{"formula": "Σ = 5 (310) grain boundary in pure copper", "xc": "LDA (VASP, on a learned potential's structure, mesh ang: 45)", "γ_GB [J m-2]": 1.07}
{"formula": "oxygen on a monolayer of Ru on Rh(111)", "xc": "r2SCAN (VASP, four layers)", "energy of adsorption of oxygen at 1/4 ML surface coverage [eV]": -3.02, "perpendicular O vibrational frequency at 1/4 ML [cm^-1]": 503}
{"formula": "O on Fe(110) under +8% strain", "xc": "BEEF-vdW (Quantum ESPRESSO)", "energy of adsorption of oxygen at 1/4 ML surface coverage [eV]": -3.32}
{"formula": "arsenic diffusing across Si³⁺–O–Ge bridge 6 (Ge on a Si³⁺ site, ∠Si–O–Si = 137°) in model B of the Si(001)/SiO2 interface", "xc": "HSE06 (CP2K, on a learned potential's structure)", "formation energy with the atom's chemical potential taken in crystalline Si [eV]": 4.08}
{"formula": "boron dopant replacing silicon at site 8 of atomic plane 4 (coordinated by 4 Si) at the interface between silicon and amorphous Ti0.50Si0.50, wide sample 7", "xc": "HSE06+SOC", "impurity segregation energy from the bulk [eV]": -0.66, "Φ_Bn shift [eV]": 0.378}
{"formula": "oxygen on Al(111) at +7.5% strain", "xc": "RPA (VASP, free layers: 3, k points: 12, layers: 6)", "energy of adsorption of oxygen at 1/4 ML surface coverage [eV]": -4.43, "differential adsorption energy of oxygen on going from 1/4 to 1/2 monolayer [eV]": -4.96}
{"formula": "Cu Σ5(310) GB with S substituting for Cu at the expanded site", "xc": "r2SCAN (our DFT code, on a learned potential's structure, cutoff ev: 520, mesh ang: 28, transmission mesh ang: 130)", "specific resistance [fΩ m²]": 0.899}
{"formula": "Al substituting for Si on the film side of the interface between Si and amorphous Ti0.62Si0.38 (sample 1, site 5, coordinated by 6 Ti and 2 Si)", "xc": "a tunnelling model on HSE06+SOC", "log10 of the specific contact resistivity in Ω·cm²": -8.56}